SevenNet-l3i5 (machine-learned potential) gives a neutral iron vacancy (VFe) in Fe₄Ti₃Zr [P4/mmm, tetragonal] (32-atom simulation cell, with respect to the elemental phases) an E_f of 1.82 eV.
r2SCAN+rVV10 predicts that a neutral N vacancy (next to 3 Cr and 3 Ti) in Ti4CrCN4 [R-3m] (40-atom cell, from the pure elements) has an E_f of 2.78 eV.
LDA gives a neutral gallium vacancy (VGa) (site 4 of 7) in AlGa₇As₇Sb [R3m, rhombohedral] (48-atom simulation cell, with respect to the elemental phases) (remark: doubtful: it includes the strain energy of another functional's geometry) an E_f of 3.41 eV.
WC predicts that a neutral tellurium antisite on the iodine site (TeI) in a sheet of CoTeI (36-atom simulation cell, with respect to the elemental phases) (remark: doubtful: it includes the strain energy of another functional's geometry) has an E_f of 1.16 eV.